According to WC, V2MoNi (P4/mmm) (at 6 GPa) has a density of states within about 0.2 eV of the Fermi level of 1.257 states/eV per atom and a mean Fermi velocity of 2.453 10⁵ m/s.
At the LDA level, BaCaSnBiO₆ (F-43m, no. 216) (6 GPa) shows a density of states within about 0.2 eV of the Fermi level of 0.101 states/eV per atom.
According to HSE06, TaW₇ (C2/m, no. 12) has a density of states within about 0.2 eV of the Fermi level of 0.272 states/eV per atom and an energy relative to the Immm structure of -0.19 meV/atom.
At the PBEsol level, CoIr₃Ge₂ (P-6m2, no. 187) (6 GPa) shows a density of states within about 0.2 eV of the Fermi level of 0.596 states/eV per atom.
At the PBEsol level, Ag₃CuIn₂ (Amm2, no. 38) shows a density of states within about 0.2 eV of the Fermi level of 0.265 states/eV per atom.
At the HSE12s+SOC level, MgScIr₄ (F-43m, no. 216) (+0.5% [111] uniaxial strain) shows a density of states within about 0.2 eV of the Fermi level of 0.706 states/eV per atom.
At the r2SCAN+SOC level, Ti5Si (Cmmm) (remark: doubtful: the average over energy may be far from the value at the Fermi level itself, and can even change the other way) shows a density of states within about 0.2 eV of the Fermi level of 0.970 states/eV per atom.
According to SOGGA, Ta2SnSe4 (Imm2) (+2.4% biaxial strain in the (100) plane) has a density of states within about 0.2 eV of the Fermi level of 0.382 states/eV per atom.